DFT results

PET-OMat-S (machine-learned potential) predicts that the Ba2Zn (110) surface (space group I4/mmm) (8.6-Å-thick slab) has an E_surf of 0.27 J/m².
DFT (PBEsol) gives the IrP2 (010) surface (space group P2_1/c) (14.5-Å-thick slab) an E_surf of 2.00 J/m².
DFT (r2SCAN) gives the ordered PtGe0.5Si0.5 (100) surface (space group Pmc2_1) (9.1-Å-thick slab) an E_surf of 1.38 J/m².
DFT (PBEsol) gives the BeZnS2 (110) surface (space group Pmn2_1) (9.7-Å-thick slab) an E_surf of 1.16 J/m².